DFT results

* BaLaAu2Sn2 in P-3m1, #164: vdW-DF-C09 (remark: doubtful: it includes the strain energy of another functional's geometry) enthalpy of formation -0.80 eV per atom
* GdCuCd (10-10) surface in P-62m, #189, 19.2-Å-thick slab: r²SCAN total magnetic moment per atom 2.64 μ_B/atom
* PdAg4Zn5 in P4/mmm, #123: MACE-MPA-0 (machine-learned potential) compression modulus 89 GPa
* FrNiBr3 in P6_3/mmc, #194, neutral nickel-on-bromine antisite defect, supercell of 30 atoms: HLE16 net spin magnetic moment per cell 11 Bohr magnetons, maximum local spin moment 1.276 Bohr magnetons
* Cu2ZnBr4 (101) surface in I-42m, #121, 14.9-Å-thick slab: HSE E_vac − E_CBM 3.47 eV
* BaBePH (11-20) surface in P3m1, #156, 13.9-Å-thick slab: vdW-DF3-opt1 (remark: doubtful: it includes the strain energy of another functional's geometry) specific surface energy 0.75 J m-2
* TaAu4 in I4/mmm, #139: SCAN+rVV10 volume 16.9 Å³ per atom
* Ta7BiGa4C4 in Cm, #8, short dopant–dopant distance: TM electronic density of states near the Fermi level (within about 0.4 eV) 0.349 states/eV per atom
* double perovskite Ca2AlNbO6: GGA-PBEsol minimum optical phonon frequency ω_min at the Γ point (imaginary modes negative) 121.8 cm-1
* ordered Sr0.5Ca0.5Ga (010) surface in Amm2, #38, 8.2-Å-thick slab: GGA-PBEsol work function 2.80 eV
* CsBi2F7, (100) film, ≈7-Å-thick layer with the outermost F substituted by Cl, indices in the ordered crystal's lattice basis: HSE theoretical energy gap 4.69 eV
* Cs4HBr3 in Cmmm, #65, tellurium incorporated on the bromine sublattice (site 1 of 2), with 5.56% tellurium: SOGGA net spin magnetic moment per cell 1.002 Bohr magnetons, maximum local spin moment 0.350 Bohr magnetons